DFT results

formula & space group & system & theory & remark & mean distance to the nearest neighbour [Å] & distance between the film's outermost nuclei [Å] & shortest distance between two atoms [Å] \\
\hline
calcium antimonide (CaSb) & P63/mmc, #194 & (11-20) surface, film thickness 14.2 Å & r²SCAN & doubtful: the k-mesh, or the interpolation on it, may be too coarse & 3.142 & 12.45 & 3.006 \\